Calculated properties

The (210) surface of Y3AlC (space group Pm-3m) was studied in r²SCAN+rVV10, where its surface energy equals 1.65 J/m². the triclinic Pt2Cu13(-111) surface (space group P-1) was studied in DFT (r2SCAN), where its surface energy equals 1.69 J/m². Within DFT (r2SCAN), the (100) surface of Sr2PdSn6 (space group Cmce) is found to have a surface energy of 0.80 J/m². Within DFT (r2SCAN), the orthorhombic La2Pd3Au4(011) surface (space group Fmmm) is found to have a surface energy of 1.15 J/m². the orthorhombic Sn2Te3(102) surface (space group Pnma) was studied in r²SCAN+rVV10, where its surface energy equals 0.26 J/m². Within DFT (r2SCAN), the cubic Ti2Ni21B6(111) surface (space group Fm-3m) is found to have a surface energy of 2.48 J/m². Within DFT (r2SCAN), the orthorhombic Mg2InAsN4(010) surface (space group Pmn21) is found to have a surface energy of 1.35 J/m². Within DFT (r2SCAN), the (011) surface of Ba2PbO3 (space group P21/c) is found to have a surface energy of 0.33 J/m². Within DFT (r2SCAN), the hexagonal Zr5Ir3(10-10) surface (space group P6122) is found to have a surface energy of 1.95 J/m². Within DFT (r2SCAN), the tetragonal Hf3Si(111) surface (space group P42/n) is found to have a surface energy of 2.16 J/m². Within DFT (r2SCAN), the orthorhombic Ca2CdAs2(011) surface (space group Cmc21) (remark: may be polar) is found to have a surface energy of 0.80 J/m². The (210) surface of CsCl-type RuSi (space group Pm-3m) was studied in DFT (r2SCAN), where its surface energy equals 2.00 J/m². Within r²SCAN+rVV10, the monoclinic HfZr4O(40-1) surface (space group C2/c) is found to have a surface energy of 2.24 J/m². Within DFT (r2SCAN), the (110) surface of Fe3Ir (space group Fm-3m) is found to have a surface energy of 2.53 J/m². Within r²SCAN+U, the (21-1) surface of Y2FeCrO6 (space group P21/c) is found to have a surface energy of 1.50 J/m². Within r²SCAN+rVV10, the cubic NbBe(211) surface (space group Pm-3m) is found to have a surface energy of 2.30 J/m². Within DFT (r2SCAN), the orthorhombic Sc12Cu5In(031) surface (space group Immm) is found to have a surface energy of 1.45 J/m². Within DFT (r2SCAN), the orthorhombic Y3Co4(001) surface (space group Immm) is found to have a surface energy of 0.86 J/m². the cubic LiRhAl2(110) surface (space group Fm-3m) was studied in r²SCAN+rVV10, where its surface energy equals 1.62 J/m². the orthorhombic SrPd2Al5(103) surface (space group Immm) was studied in DFT (r2SCAN), where its surface energy equals 1.12 J/m². The (1-21) surface of Li2MnW2O8 (space group P-1) was studied in r²SCAN+U, where its surface energy equals 0.69 J/m². Within DFT (r2SCAN), the monoclinic SnIrSe(11-1) surface (space group P21/c) is found to have a surface energy of 1.21 J/m². Within DFT (r2SCAN), the trigonal Li2TiN2(0001) surface (space group P-3m1) is found to have a surface energy of 0.37 J/m². The (20-21) surface of NaSrP (space group P-62m) was studied in DFT (r2SCAN), where its surface energy equals 0.75 J/m². Within DFT (r2SCAN), the tetragonal RbNa3Li12Si4O16(001) surface (space group I4/m) (different surface termination) (remark: may be polar) is found to have a surface energy of 2.08 J/m². the rhombohedral Ni5O8(01-12) surface (space group R-3m) was studied in DFT (r2SCAN) (remark: may be polar), where its surface energy equals 1.20 J/m². the orthorhombic Mg4(CN2)N2(210) surface (space group Pnma) was studied in DFT (r2SCAN), where its surface energy equals 1.05 J/m². the hexagonal chromium disilicide(11-21) surface (NM calculation) was studied in DFT (r2SCAN), where its surface energy equals 2.16 J/m². the monoclinic Cu2HgSnTeS3(110) surface (space group Cm) was studied in DFT (r2SCAN), where its surface energy equals 0.35 J/m². the tetragonal Mn2Pd6Cu(110) surface (space group P42/mnm) was studied in DFT (r2SCAN), where its surface energy equals 1.67 J/m². The (11-24) surface of Ca3SbBO3 (space group P63/mmc) was studied in DFT (r2SCAN), where its surface energy equals 0.94 J/m². the orthorhombic LiAlTiO4(001) surface (space group Imma) was studied in DFT (r2SCAN), where its surface energy equals 1.29 J/m².